DFT results

rhombohedral TaFe₃ (space group R3̄m) was studied in r²SCAN, where its ΔHf equals 0.0 eV/atom.
orthorhombic FeScSe₃ (space group Cmme) was studied in r²SCAN+rVV10, where its calculated density equals 4.81 g cm⁻³ and its E_coh per atom equals 4.52 eV/atom.